Computed values

According to DFT (r2SCAN), C substituting for N (site 5 of 6) in HfZr4NbN6 [P3m1] (1 in 18) has a unit-cell parameter a of 3.223 Å, a c-axis length of 15.73 Å, a mean dopant-site bond length (CN = 6) of 2.209 Å and a change in cell volume per atom of 0.452 %.